Formula & Symmetry & Method & Remark & Formation energy referenced to the Cmcm phases of SrSc2O4 and SrSc2S4 [meV atom⁻¹] \\
\hline
Sr2Sc4S5O3 & Amm2 & vdW-DF & doubtful: it includes the strain energy of another functional's geometry & 117.9 \\